Calculated properties

When the gas-phase dissociative electron attachment e⁻ + SeMe(SMe) → Se(SMe)⁻ + CH3 is calculated with CCSD(T)//ωB97X-D3(BJ) (remark: not checked against measurements), the reaction threshold energy from thermochemistry at 0 K is 0.42 eV. We ran transition-state theory on r²SCAN+rVV10 on MoCl5 adsorbed on a full inhibitor layer of butanethiol (bound by BuSH + OH* → C4H9S* + H2O; 5.6 per nm²) on Cu2O(100) with 5.6 bridging OH/nm² (model of native copper oxide) (1.43 nm² supercell, gas pressure 10 Pa) (remark: not checked against measurements; the adsorbed precursor is ionized, so this holds only at about one per cell; with estimated vibrations) and found that its log10 θeq of the intact molecule at 400 °C, neglecting reactions is -6.3. We ran transition-state theory on r²SCAN+rVV10 on the reaction Ru(C6H6)(chd) → Ru(chd)* + C6H6* (Ru(C6H6)(chd) = (benzene)(1,3-cyclohexadiene)ruthenium) on Ru(0001) (clean surface) (1.01 nm² supercell, gas pressure 10 Pa) (remark: this method missed its lab check on sticking probabilities; a higher saddle may lie on the way; crowded by its periodic images; the adsorbed molecule has a nearly broken bond; the saddle covers only part of the step; with estimated vibrations) and found that its log₁₀ of the Arrhenius prefactor for the surface reaction starting from the adsorbed state, in s⁻¹, at 250 °C is 13.9 and its log10(k/s⁻¹) from the adsorbed state at 250 °C is 4.7. We ran transition-state theory on ωB97M-V//r²SCAN+rVV10 on the reaction O-H* + MoO2Cl2 → O-MoO2Cl* + HCl at a full inhibitor layer of hexamethyldisilazane (bound by SiMe3(NHSiMe3) + H* → SiC3H9* + SiC3H11N; 2.7 per nm²), less one molecule per cell, on non-crystalline Al2O3 with 7.2 surface OH groups per square nanometer (1.11 nm² supercell, gas pressure 10 Pa) (remark: not checked against measurements; one patch of a glass that a learned potential made; the slab has a lower form; with estimated vibrations) and found that its lg(r_net / s⁻¹) per site, competing pathways excluded, T = 250 °C is -0.9, its lg(r_net / s⁻¹) per site, competing pathways excluded, T = 400 °C is -0.8 and its lg(r_net / s⁻¹) per site, competing pathways excluded, T = 550 °C is -0.8.